| formula | case | method | remark | result |
|---|---|---|---|---|
| S substituting for Co at the coincidence interface of Si-terminated CoSi2(111) with bcc Ta(110) | one solute atom per 1.22 nm², matched at 5:8 surface cells, rotated by 24.7°, Ta strained by 0.5% and -1.5% | r²SCAN | this method missed its lab check; an idealized interface, with no sites tried inside the Ta; the conductor would break within itself first | Rice-Wang change in work of separation per solute atom, solute on the CoSi2 fracture surface (negative if embrittling) -2.03 eV; solute-induced change in the work of separation per unit area, with the solute left on the CoSi2 fracture surface -0.27 J m⁻² |
| S at the Mo/β-Si3N4 coincidence phase boundary, (110) plane of Mo against (0001) plane of β-Si3N4 | areal solute density 1/1.05 nm⁻², commensurate 15:2 surface cells, θ = 19.5°, ε(Si3N4) = 3.6%, 1.5% | RPBE | the same calculation in r2SCAN missed its lab check; an idealized interface, with no sites tried inside the Si3N4; the fracture surfaces are metastable | free-surface minus interface segregation energy per solute atom (Rice-Wang, negative = embrittling), with the solute on the Mo fracture surface -1.97 eV |